Simulation summary

tetragonal magnesium chromite (MgCr2O4) (I41/amd, #141), neutral antisite Cr on the Mg sublattice (Cr_Mg), 28-atom supercell | PBE | mean outward shift of the defect site's first shell of neighbours: -0.002 Å | largest shift of a host atom: 0.056 Å